Computed values

monoclinic C6Br3Cl3 (space group C2/c)
functional: rev-vdW-DF2
V/N: 21 A^3/atom